W2Mo5 [C2/m], at 7.5 GPa
functional: WC
density of states within about 0.2 eV of the Fermi level: 0.563 states/eV per atom